| Compound | Symmetry | Case | Theory | Remark | Calculated E<sub>g</sub> [eV] | measured |
|---|---|---|---|---|---|---|
| Te<sub>2</sub>As<sub>2</sub>S | R-3m | pressure: 4 GPa | evGW0@r2SCAN | - | 0.59 | - |
| Ba2Ca2SiGeS8 | Pm | - | DFT-LDA | - | 2.35 | - |
| Mg<sub>3</sub>Sb<sub>2</sub> | P-3m1 | - | DFT (PBEsol) | doubtful: the gap is so narrow that the bands may be crossed or inverted | 0.08 | band gap 0.82 eV (hexagonal) |
| ScInGa2N4 | P2/m | +2% uniaxial strain along [001] | HSE06 hybrid DFT | - | 1.83 | - |